Computed values

Compound	Symmetry	Case	Theory	Remark	Result
AgHg2AlSe4	I-42m	-	LDA	-	volume 25.6 Å³/atom
CaSn4	I4/mmm	-	PBEsol	-	lowest optical phonon at the zone centre (negative if imaginary) 36.49 cm⁻¹
LaNi2PC	Cmcm	-	optPBE-vdW	-	density of states within about 0.2 eV of the Fermi level 0.850 states/eV per atom
Na₃Sr₃P₂Sb	P6̄2m	-	PBEsol	doubtful	static dielectric constant 20.4
CdHgZn₂Se₄	P3m1	-	PBEsol	-	formation energy -0.50 eV/atom
Cd₃Zn₂Se₂Te₃	Imm2	-2% biaxial strain parallel to (010)	Stillinger-Weber (force field)	-	lowest optical phonon at the zone centre (negative if imaginary) 40.10 cm⁻¹
KRbNa₂S₂	P4mm	-	PET-OMAD-S+D3(BJ) (machine-learned potential)	without LO-TO splitting	highest zone-center phonon frequency 246 cm-1
TiRh₂Ga	P4/mmm	-	AM05	-	volume 13.9 Å³/atom
MgMoAu₂	P4/mmm	-	PBEsol	-	volume 16.3 Å³/atom
Y₄CuZn	P4/mmm	-	MACE-MPA-0 (machine-learned potential)	-	elastic constant C44 32.19 GPa; Poisson's ratio (Hill average) 0.281; longitudinal speed of sound in a polycrystal 4.083 km/s; transverse speed of sound in a polycrystal 2.253 km/s; elastic Debye temperature 252.6 K
HfZrTa₂Ge₂	I4mm	under uniaxial strain of +1% in the [110] direction	HSE06	-	density of states within about 0.2 eV of the Fermi level 0.333 states/eV per atom; energy relative to the unstrained cell 1.862 meV/atom; uniaxial stress, positive in tension 3.218 GPa
Na₂TlPS₄	I4̄2m	-	PBEsol	-	volume 24.2 Å³/atom